Simulation summary

When the aqueous cleavage of the Si-Si bond of Si(SiH3)F2-SiH3 (a cluster model of silicon) by HCl (3 further explicit waters, etchant at 1 mol/L, its parts already together, associative path) is calculated with ωB97M-V/SMD//B3LYP-D4 (remark: this method missed its lab check), the reactant-complex free energy at 25 °C, referenced to the free reactants is 11.8 kJ/mol, the relative Gibbs energy of the intermediate adduct (25 °C, separated reactants taken as zero) is 21.7 kJ/mol, the Gibbs free energy of TS2 (Si–Si cleavage with 2 H transfers) relative to the separated reactants at 25 °C is 112.8 kJ/mol and the G(product complex) − G(separated reactants) at 25 °C is -75.6 kJ/mol. When the gas-phase dissociative electron attachment e⁻ + CCl2Br → CClBr + Cl⁻ is calculated with B2GP-PLYP-D3(BJ)//ωB97X-D3(BJ) (remark: not checked against measurements), the minimum energy thermochemically required for the reaction at 0 K is -0.57 eV. We ran harmonic transition-state theory on rev-vdW-DF2 on the reaction H2* → 2 H* on Si-terminated tetragonal MoSi2(112) precovered with 16.9 Si per nm² (A = 1.24 nm²) (remark: this method missed its lab check on clean surfaces' barriers; the layer has a lower arrangement that the search missed; the surface itself rearranges; counts from the reactant's rearranged layer) and found that its log10 of the reaction probability per gas-surface collision at 300 °C is -7.5. When the reaction N-H* + MoO2Cl2 → N-MoO2Cl* + HCl (first ligand exchange) on TiN(111), with a full layer of NH in the places of the next N (surface supercell of 0.93 nm²) is calculated with r2SCAN+rVV10 (remark: not checked against measurements), the E_rxn at the most stable site found (separated products vs. separated reactants) is -0.98 eV. When a ligand-exchange intermediate for AlH(CH₃)₂(g) + AlCl₃(g) → AlH(CH₃)Cl(g) + Al(CH₃)Cl₂(g) (singlet state, old and new bonds both present) is calculated with PBE0-D3(BJ)//ωB97X-D3(BJ) (remark: not checked against measurements), the ΔH(298 K) relative to separated reactants is -127.1 kJ/mol. We ran rev-vdW-DF2 on the OH adlayer on the Al-terminated Al₃Ta(110) surface (A = 1.4 nm²) (remark: not checked against measurements; the surface itself rearranges; lies above a mixture of thinner and denser layers in rev-vdW-DF2) and found that its adsorbate formation energy averaged over the layer, 6.5 nm⁻², with chemical potentials set by H₂O(g) and H₂(g) is -1.44 eV, its adsorbate formation energy averaged over the layer, 8.6 nm⁻², with chemical potentials set by H₂O(g) and H₂(g) is -1.42 eV, its adsorbate formation energy averaged over the layer, 10.8 nm⁻², with chemical potentials set by H₂O(g) and H₂(g) is -1.44 eV and its adsorbate formation energy averaged over the layer, 15.1 nm⁻², with chemical potentials set by H₂O(g) and H₂(g) is -1.28 eV. We ran r2SCAN+rVV10 on the band of the rock of CH3 bonded to Si (the highest in wavenumber of 3 such; 3 modes per cell) at the reacting site after the step O-H* + SiMe3(NMe2) → O-SiMe3* + HNMe2 on HfO₂(001) (monoclinic, hydroxylated, 7.6 bridging OH/nm²) (simulation cell of 1.1 nm²) (remark: not checked against measurements; the product may have lower forms) and found that its IR intensity per cell with the field normal to the surface is 9.8 km/mol. When the reaction GeCl4(g) → GeCl3* + Cl* (dissociative adsorption) at two bonded surface atoms (bare Si and bare Si) on Si(110) surface with all other surface sites capped by H (surface supercell of 1.25 nm²) is calculated with r2SCAN+rVV10, the ZPE shift of the forward reaction barrier, from the adsorbed state is 0.00 eV, the zero-point correction to ETS, with the separated reactants as the zero of energy is 0.01 eV, the ZPE(adsorbed state before reaction) − ZPE(separated reactants) is 0.01 eV and the zero-point vibrational contribution to the energy of reaction, with the separated reactants as the zero of energy and the product as the final state is 0.05 eV. When an O atom (bonded to 3 In and 1 Zn; 3.80 Å from the defect) at an O vacancy holding one H (charge -1; as H on metal; the missing O was bonded to 2 In and 1 Ga; nearest metals Ga at 1.7 Å, In at 1.8 Å, In at 2.2 Å, Ga at 3.3 Å and Zn at 3.5 Å) in a-InGaZnO₄ cooled at a rate of 3 × 10¹² K/s is calculated with HSE06 on r2SCAN geometries (remark: such values missed their lab check; a learned potential made the glass; it may ionize in a larger cell; metals trap two of the electrons, and in HSE06 such forms are almost never as stable as charge +1), the oxygen-17 quadrupolar coupling C_Q is -1.77 MHz. We ran B2GP-PLYP-D3(BJ)//ωB97X-D3(BJ) on the gas-phase dissociative electron attachment e⁻ + Ru(allyl)Cl(CO)3 → Ru(allyl)(CO)3⁻ + Cl (remark: not checked against measurements) and found that its minimum energy thermochemically required for the reaction at 0 K is 1.12 eV. We ran HSE06+rVV10 on r2SCAN+rVV10 geometries on one K atom on defect-free freestanding single-layer InSe (remark: the same calculation in r2SCAN+rVV10 missed its lab check; may not be converged) and found that its E_sheet + E_free atom − E_sheet+atom at the most stable site is 1.58 eV and its energy at the penetration transition state, referenced to the free atom is 1.02 eV. We ran ωB97M-V//ωB97X-D3(BJ) on the gas-phase EI fragmentation NFBr + e⁻ → [NF]⁺ + Br + 2e⁻ (remark: not checked against measurements) and found that its minimum energy thermochemically required for the reaction at 0 K is 13.61 eV.